Calculated properties

T-phase (P42/nmc) HfO2 (101) film with 6 layers of metal ions and vacuum on both sides, indexed using lattice parameters 3.6, 3.6 and 5.2 Å, nothing adsorbed, 1 Be-for-Hf substitution(s) with 1 O vacancy per 45 Å² cell, dopants at the film center by PBEsol on r2SCAN+rVV10 geometries (remark: not checked against measurements; the doped film is only metastable) → solution energy (taking up wurtzite BeO and giving off monoclinic HfO2) 2.817 eV per Be, absolute difference in vacuum-level step between the doped and undoped films 0.34 eV